Task: estimate the r2SCAN+rVV10 result for the reaction Ga-O + H2 → Ga-H + H-O of one molecule with one Ga-O bond in Ga2O3 with an amorphous structure (product of attack at the Ga of one GaO5 unit, on a typical 1.92 Å bond whose leaving O was shared by 3 Ga at 113° and 115° to it) (remark: a learned potential made the glass; other bonds change too; reducing the cations instead may be far more favourable).
Answer: net atomic charge on the attacked Ga (Bader) 1.81 e, net Bader charge on the departing O -1.29 e, Bader charge of the molecule's attacking hydrogen -0.44 e and partial charge (Bader) on the transferred H 0.65 e